- CoRuWTe6 in P-1, no spin: r2SCAN+rVV10 volume 22.8 Å3/atom
- Ag2HgMoS4 in I-42m, (101)-oriented surface: DFT-r2SCAN specific surface energy 0.08 J/m²
- SrInO2(NO2) in P4bm: DFT-r2SCAN magnetic moment per atom 0.00 μB/atom
- Rh2PdSi3 in P21/c: DFT-r2SCAN heat of formation -0.76 eV per atom